First-principles data

melt-quenched amorphous Si38.4O31.4N30.2 / r2SCAN with HSE06's shift (remark: a learned potential made the glass) / calculated E_Tauc 5.04 eV / index of refraction at 633 nm 1.754
melt-quenched amorphous La-Hf-Bi-O (cation ratio La:Hf:Bi = 50:36:14) / r2SCAN with HSE06's shift (remark: a learned potential made the glass) / calculated E_Tauc 4.11 eV / index of refraction at 633 nm 2.119